Calculations on the reaction Si(OCH3)* + CH3OH(g) → Si(OCH3)2* + H* (on O) at a top Si atom (originally bonded to 4 O) on amorphous SiO2 with 1.4 free OH per nm² (1.45 nm² cell) with RPBE//r2SCAN+rVV10 (remark: not checked against measurements; a state may be metastable; another Si also takes a fifth neighbour, which the equation doesn't show; one patch of a glass that a learned potential made; the site is in a strained three-membered ring; the surface is metastable, as it has a lower form) yield a reaction energy of the ligand's uptake of -0.50 eV.
With r2SCAN+rVV10//rev-vdW-DF2, we obtain for the reaction Al(iPr-amd)(C2H5)2* → Al(C2H5)2* + iPr-amd* on Al-terminated Ni2Al3(10-11) (iPr-amd: N,N'-diisopropylacetamidinate) (remark: this method puts whole depositions too far uphill) a reaction energy (each species adsorbed separately) of -0.49 eV.
Calculations on a Si dangling bond (backed by two Si and one Ge, a centre of the Pb family) near the interface of SiO2 on strained Si0.75Ge0.25(001), lattice-matched in-plane to Si (0.9 Å into the Si0.75Ge0.25 from interface 1, total charge 0, reaction: Si• + H2S → Si-SH + H) with r2SCAN + transition-state theory with a kT/h prefactor (remark: one path at one site in one model; the released atom ends up bonded, not free; not checked against measurements) yield a log10 of the zero-point-corrected forward rate per second (at 125 °C) of 8.8, a log10 of the zero-point-corrected forward rate per second (at 400 °C) of 10.7, a log10 of the zero-point-corrected reverse rate per second (at 125 °C) of 2.3 and a log10 of the zero-point-corrected reverse rate per second (at 400 °C) of 6.9.
Calculations on the band of the Ru-F stretch of F bonded to Mo and Ru (mixed with the antisymmetric Mo-F stretch of F bonded to Mo and Ru; 3 modes per cell) at the reacting site after the step MoF6 → MoF5* + F* on pristine Ru(0001) (supercell cross-section 1.0 nm²) with r2SCAN+rVV10 (remark: such values missed their lab check in r2SCAN+rVV10; the product may have lower forms) yield a harmonic wavenumber of the band's lowest mode of 336 cm-1 and a harmonic wavenumber of the band's highest mode of 367 cm-1.
Calculations on the reaction O-Hf(OtBu)3* + H2O → O-Hf(OH)(OtBu)2* + tBuOH (co-reactant's ligand exchange; following O-H* + Hf(OtBu)4 → O-Hf(OtBu)3* + tBuOH; the grafted Hf is bonded to two O of the surface) on hydroxylated monoclinic HfO2(-111), with 2.3 terminal OH and 2.3 bridging OH per nm² (1.31 nm² cell) with r2SCAN+rVV10 (remark: this method missed its lab check on barriers; a higher saddle may lie on the way; the barrier may be largely the molecule's release from another site; the saddle may be that of another motion) yield an activation barrier (from the adsorbed state) of 1.42 eV, a transition-state energy (relative to the separated reactants) of 0.05 eV and a reverse barrier (from the adsorbed products) of 1.55 eV.
With HSE06 on r2SCAN geometries, we obtain for an O atom (bonded to 1 In, 1 Ga and 1 Zn; 2.83 Å from the defect) at an O vacancy holding two H (charge +2; as one H on metal and a hydroxyl; the missing O was bonded to 3 In and 1 Zn; nearest metals In at 2.1 Å, In at 2.3 Å, Zn at 2.3 Å, In at 2.6 Å and Ga at 3.3 Å) in amorphous oxide with a metal composition of In:Ga:Zn = 4:1:1 (remark: such values missed their lab check; a learned potential made the glass) a quadrupole coupling C_Q of ¹⁷O of 4.97 MHz.
With RPBE ΔSCF on r2SCAN+rVV10 geometries, we obtain for a surface Rh atom (bonded to 9 Rh, and to Si of the adsorbate; 0.1 Å above the adsorbate-free surface's top heavy atom) beside reacted SiHCl3 (split into Cl2Si (on Rh), H (on Rh) and Cl (on Rh)) on bare Rh(111) (coverage 1.01 per nm²) (remark: its lab check passed, but had no case like this; other products may be lower) a core-level Rh 3d5/2 binding energy (from the Fermi level, calibrated to one measured line) of 306.94 eV and a core-level Rh 3d5/2 binding-energy shift (relative to the substrate's own line) of -0.28 eV.
Calculations on zinc blende Al0.67Sc0.33N with Ca on 4.17% of the cation sites and Ti on 4.17% of the cation sites (stress-free, one quasi-random Al28Sc16Ti2Ca2N48 cell) with r2SCAN+rVV10 yield an effective coordination number of Ti of 4.0, a mean bond length of Ti of 1.932 Å, an effective coordination number of N of 3.7 and a mean bond length of N of 1.961 Å.
Calculations on cleavage along the (10-10) plane of trigonal zirconium(IV) sulfide in P-3m1 (1T polytype, split across a 1.06 Å interplanar gap, sulfur exposed on both sides) with r2SCAN+rVV10 yield a rigid separation energy (at a rigid opening of 1.05 Å) of 1.227 J/m², a rigid separation energy (at a rigid opening of 1.4 Å) of 1.529 J/m², a rigid separation energy (at a rigid opening of 1.9 Å) of 1.785 J/m², a rigid separation energy (at a rigid opening of 2.6 Å) of 1.959 J/m², a rigid separation energy (at a rigid opening of 3.6 Å) of 2.062 J/m² and a rigid separation energy (rigidly separated, far apart) of 2.146 J/m².
With HSE06, we obtain for a Ga atom (bonded to 3 O at 1.78 to 1.83 Å and 1 Cl at 2.26 Å; bonded to the added Cl; 6.3 Å into the amorphous InGaZnO4 from the interface) at an O vacancy with added Cl (charge +1; 6.4 Å into the amorphous InGaZnO4 from the interface) in a stack of amorphous SiO2 on an amorphous InGaZnO4 substrate (structural model 2) (remark: one small model of the interface; includes a wider rearrangement of the stack) an intrinsic-atomic-orbital (IAO) charge of Ga (ground state) of 0.90 e.
Calculations on the reaction 2 Ru(Me-amd)2(CO)2(g) + Si3H8(g) → Ru2Si3(s) + 4 CH3NCCH2(g) + 4 HCN(g) + 4 CO(g) + 10 H2(g) (Me-amd: N,N'-dimethylacetamidinate) with ωB97M-V with measured sublimation enthalpies and rev-vdW-DF2's formation energy of the solid (remark: this method missed its lab check) yield a reaction enthalpy at 298 K of 9.86 eV.
With PBEsol ΔSCF on r2SCAN+rVV10 geometries, we obtain for a surface O atom (bonded to H and 3 Y; donating an H bond to O; 0.6 Å below the adsorbate-free surface's top heavy atom) beside reacted EtOH (split into C2H5O (on Y) and H (on O)) on hydroxyl-terminated bixbyite Y2O3(111) with 3.1 bridging OH groups per square nanometer (coverage = 0.52/nm2) (remark: its lab check passed, but had no case like this; other products may be lower) a core-level O 1s binding energy (from the vacuum level of the adsorbate-free surface, calibrated to one measured line) of 535.27 eV and a core-level O 1s binding-energy shift (relative to the substrate's own line) of 2.12 eV.
With r2SCAN+rVV10//rev-vdW-DF2, we obtain for C2H6(ads) → 2 CH3(ads) on RuAl(110) with Al/Ru termination (remark: not checked against measurements; the slab's lower magnetic state isn't used) a reaction energy (each species adsorbed separately) of 0.00 eV.
Calculations on a shorted FeCAP made of (001)-oriented Pca21 Hf0.5Zr0.5O2 and Mo(110) electrodes (8 cation planes thick, ordered alloy, bcc Mo strained to fit the film, abrupt single-domain model, polarization counted from cubic fluorite, with 1/2 O added for each outermost cation at its top interface, at the top electrode) with RPBE on r2SCAN+rVV10 geometries (remark: the same calculation in r2SCAN+rVV10 missed its lab check; includes any change in the interface's bonding) yield a change in the electron barrier on polarization switching (pointing away from the electrode minus toward it) of -0.19 eV.
Calculations on the gas-phase insertion SnCl2 + SiHCl → Sn(SiHCl2)Cl with CCSD(T)//ωB97X-D3(BJ) yield a reaction enthalpy at 298 K of -149.1 kJ/mol.
Calculations on a Zn atom (neighbours O at 1.94, 1.95 and 2.00 Å; nearest metal Zn at 2.51 Å; 2.19 Å from the defect) at an O vacancy holding one H (charge 0; as H on metal; the missing O was bonded to 5 Zn; nearest metals Zn at 2.0 Å, Zn at 2.2 Å, Zn at 2.2 Å, Zn at 2.4 Å and Zn at 2.5 Å) in a-Ga-Zn-O (cation ratio Ga:Zn = 1:5) with HSE06 on r2SCAN geometries (remark: not checked against measurements; a learned potential made the glass; it may ionize in a larger cell; the isotropic part lacks core polarization; this form is never the stable one in HSE06) yield an isotropic ⁶⁷Zn hyperfine coupling of 243 MHz, a principal ⁶⁷Zn hyperfine value (smallest in size) of 231 MHz, a principal ⁶⁷Zn hyperfine value (middle in size) of 236 MHz and a principal ⁶⁷Zn hyperfine value (largest in size) of 263 MHz.
Calculations on Sn migration by the vacancy mechanism in IrAl in Pm-3m (starting from Sn on Ir's site and a vacancy of Ir, whose lowest pair has Sn moved to Al's site) with RPBE on r2SCAN geometries (remark: not checked against measurements; a lower resting form in this method isn't counted; may not be converged with the cell's size; the host rearranges differently round the pair and the lone vacancy) yield a solute-vacancy binding energy (positive if they attract) of 0.14 eV.
With PBEsol on HSE06 geometries, we obtain for Te on P's site next to a vacancy of Ga in zinc-blende GaP in F-43m (charge +1, spin 3/2, about C3v symmetry, nucleus: Te with 3 Ga at 2.68 Å, part of the defect, 3.52 Å from the atom with the most spin) (remark: the ground state is unsure; not a gapped ground state in this method) a net spin on the atom (in its Voronoi cell) of 0.174 electrons.
Calculations on the Si-H bond of Si(OSiH3)(SiH3)2-H, a cluster model of silicon's native oxide, cleaved in water by OH⁻ with N(CH3)4⁺ (3 additional explicit water molecules, 1 M preassociated etchant, associative pathway) with LC-ωPBE-D3(BJ)/SMD//B3LYP-D4 (remark: this method missed its lab check; rough, as its top isn't a saddle) yield a Gibbs energy barrier at 25 °C (largest rise from the reactants or any minimum reached first) of 41.9 kJ/mol and a log10 of the Eyring rate per bond in s⁻¹ (25 °C, 1 mol/L of preassociated etchant) of 5.5.
With HSE06, we obtain for the (Cu_i–Ca_Al) defect complex in corundum (aluminum oxide) (ground-state configuration in each charge state) (remark: the supercell may bias an open shell's anisotropy; not checked against measurements) a transition level above the valence band top at a hydrostatic volume change of -1.5% (+1/0) of 3.114 eV, a transition level above the valence band top at a hydrostatic volume change of +1.5% (+1/0) of 3.176 eV, a transition level above the valence band top at -2% biaxial strain in the (001) plane (+1/0) of 3.274 eV, a transition level above the valence band top at +2% biaxial strain in the (001) plane (+1/0) of 2.773 eV, a transition level above the valence band top at -1% strain under uniaxial stress along [100] in the most favourable orientation (+1/0) of 3.180 eV and a transition level above the valence band top at +1% strain under uniaxial stress along [100] in the most favourable orientation (+1/0) of 3.092 eV.
With PBEsol, we obtain for Co_i diffusion in fluorite calcium fluoride (path: the lowest for long-range travel, charge +1) (remark: the supercell may bias an open shell's anisotropy; not checked against measurements) a slope of the migration barrier with tensile biaxial strain in the (001) plane (minimum over orientations) of -121 meV/%, a slope of the migration barrier with tensile biaxial strain in the (001) plane (maximum over orientations) of -87 meV/%, a slope of the migration barrier with tensile strain under uniaxial stress along [110] (minimum over orientations) of -105 meV/% and a slope of the migration barrier with tensile strain under uniaxial stress along [110] (maximum over orientations) of 60 meV/%.
Calculations on an O atom (bonded to 3 In and 1 Zn at 1.99 to 2.37 Å) in amorphous oxide with a metal composition of In:Ga:Zn = 3:1:1 (undefected host, quenched structure no. 5) with LAK on r2SCAN geometries (remark: such values missed their lab check; a learned potential made the glass) yield a quadrupole coupling C_Q of ¹⁷O of -2.63 MHz.
With harmonic transition-state theory on r2SCAN+rVV10//rev-vdW-DF2, we obtain for the reaction Mo((CH3)3CN)2(N(CH3)2)(NH2)* → Mo((CH3)3CN)2(HN(CH3)2)(NH)* on Mo/N-terminated β-Mo2N(001) (remark: the same calculation in rev-vdW-DF2 missed its lab check on barriers) a log10 of the backward rate constant in s⁻¹ (300 °C) of 9.0.
Calculations on the reaction Mo(Cp)* + O* → Mo* + cyclo[CH(O)CHCHCHCH]* on Mo(110) with harmonic transition-state theory on r2SCAN+rVV10//rev-vdW-DF2 (remark: the same calculation in rev-vdW-DF2 missed its lab check on barriers; an adsorbate's ring lies on the surface, and has nearly left its metal; the saddle has no imaginary mode on a rigid slab; the saddle is only one stage's, and another may be higher; a lower path, on which other bonds change too, may exist; the barrier may be far too high, as the path may not begin at the reactant's lowest pose; DFT didn't follow the whole path) yield a log10 of the forward rate constant in s⁻¹ (200 °C, per site at unit coverages) of -13.7, a log10 of the forward rate constant in s⁻¹ (300 °C, per site at unit coverages) of -9.2 and a log10 of the forward rate constant in s⁻¹ (400 °C, per site at unit coverages) of -6.1.
With RPBE//r2SCAN+rVV10, we obtain for the reaction O(g) → O(surface) on initially clean NiSi(010) (Pnma setting, b the shortest axis) after adsorption of 7.1 O/nm² (1.13 nm^2 surface supercell) (remark: not checked against measurements; a rebuilt layer, which a real surface needn't reach; the starting surface has a lower form) a mean reaction energy (from zero up to this coverage) of -6.22 eV.
Calculations on the elementary step SiCl4* → SiCl3* + Cl* on NiSi2(111) (Si termination) with CH3 pre-adsorbed at 3.5 per nm² (cell cross-section 1.15 nm^2) with RPBE//rev-vdW-DF2 (remark: not checked against measurements) yield a reaction energy (each species adsorbed separately) of -0.40 eV.
Calculations on monoclinic (P21/c) Hf0.5Zr0.5O2 with Sn on 6.25% of the cation sites (clamped to the polar phase's (001) plane at +2% biaxial strain, in its own lowest orientation, one quasi-random Hf15Zr15Sn2O64 cell) with PBEsol (remark: not checked against measurements) yield an energy relative to the polar Pca21 film of -80.1 meV per formula unit.
With r2SCAN, we obtain for an O atom (bonded to 1 In, 1 Ga and 1 Zn; 3.48 Å from the defect) at two interstitial H from a split H2 (charge 0; as one H on metal and a hydroxyl; the metals nearest to either H are Zn at 1.7 Å, Zn at 1.7 Å, Zn at 2.3 Å, Ga at 2.4 Å and Ga at 2.6 Å) in low-density amorphous structure of InGaZnO4 at 5.53 grams per cubic centimetre (remark: not checked against measurements; a learned potential made the glass; with the core hole its sign may differ) an initial-state O 1s binding-energy shift (relative to its element's mean in the defect-free film) of -0.07 eV and an initial-state O 1s binding-energy shift (relative to the same atom without the defect) of 0.18 eV.
With HSE06 on r2SCAN geometries, we obtain for an In atom (bonded to 6 O; 3.84 Å from the defect) at an O vacancy holding one H (charge +1; as H on metal; the missing O was bonded to 3 In and 1 Ga; nearest metals Ga at 1.9 Å, In at 2.3 Å, In at 2.6 Å, In at 2.7 Å and Ga at 3.6 Å) in a-In-Ga-O (cation ratio In:Ga = 1:1) (remark: such values missed their lab check, which had only other elements; a learned potential made the glass) a quadrupole coupling C_Q of ¹¹⁵In of 230 MHz.
Calculations on conversion of surface-bound cyclo[C(CH3)CH(O)CHCCH] to cyclo[C(CH3)CCCHCH(O)] by O adatoms, with OH* as co-product, on Ir(100) with harmonic transition-state theory on optB88-vdW//rev-vdW-DF2 (remark: the same calculation in rev-vdW-DF2 missed its lab check on barriers) yield a log10 of the forward rate constant in s⁻¹ (200 °C, per site at unit coverages) of -0.8, a log10 of the forward rate constant in s⁻¹ (300 °C, per site at unit coverages) of 1.6, a log10 of the forward rate constant in s⁻¹ (400 °C, per site at unit coverages) of 3.3 and a log10 of the backward rate constant in s⁻¹ (300 °C, per site at unit coverages) of 1.0.
Calculations on an ordered monolayer of the thiol C11H24S (R-SH → RS* + H*, R = undecyl, H* on a surface anion) on pristine (10-10) surface of wurtzite ZnO (3.98 molecules per square nanometre, with 2 in the computational cell) with r2SCAN+rVV10 on rev-vdW-DF2 geometries (remark: not checked against measurements) yield a reaction energy per molecule (from the uncoated surface and the gas, negative if favourable) of -2.84 eV.
With LAK on r2SCAN geometries, we obtain for Al-substituted InAs (F-43m, 1.56% Al occupancy on the In site, 2.8×10²⁰ cm⁻³) (without spin-orbit coupling, r2SCAN+rVV10 cell size and shape kept as before doping, periodically spaced neutral dopants) (remark: not checked against measurements) a computed band gap of the undoped host of 0.589 eV and a computed gap between the doped cell's filled and empty bands (at the sampled k-points) of 0.600 eV.